At the optB88-vdW//rev-vdW-DF2 level, SiHBr$_{2}$_ads on molybdenum (110) (remark: the same calculation in rev-vdW-DF2 missed its lab check; some starts fell apart, so it may be short-lived) shows a formation energy (gas-phase references: HBr, SiH$_{4}$, H$_{2}$) of -3.51 eV.
At the RPBE//rev-vdW-DF2 level, an adsorbed oxygen atom on a ruthenium (0001) surface already carrying 1.3 cyclopentadienyl ligands per square nanometer (slab area 1.59 × 10⁻¹⁴ cm² per cell) (remark: the same calculation in rev-vdW-DF2 missed its lab check on clean surfaces) shows a reaction energy of formation from gaseous H$_{2}$O and gaseous H$_{2}$ of -0.14 eV.
According to DD-PBE0, a single N-for-O substitution in amorphous-phase InGaZnO$_{4}$ (O position with an original first shell of Ga at 1.81 Å, Zn at 2.00 Å and In at 2.10 Å, E$_{C}$ − E$_{F}$ = 0, w.r.t. ½N$_{2}$ and ½O$_{2}$) (remark: a learned potential made the glass; not checked against measurements, and a related check on crystals missed; one site in one model) has a formation energy of the defect in the +1 charge state of 5.91 eV and a formation energy of the defect in the -1 charge state of 3.72 eV.
According to RPBE//rev-vdW-DF2, Rh(cyclo[C(CHCH3)CHCHCHCH]) adsorbed on Rh(111) precovered with 4.0 N per nm² (1.01 nm² cell) (remark: the same calculation in rev-vdW-DF2 missed its lab check on clean surfaces) has a formation energy (reference species: Rh(s), CH$_{4}$(g), H$_{2}$(g)) of 8.54 eV.